DFT results

CsGaS2-mC16 by r²SCAN's bands fitted to HSE06's (with spin-orbit coupling) → HSE06+SOC band gap of the bands used 4.41 eV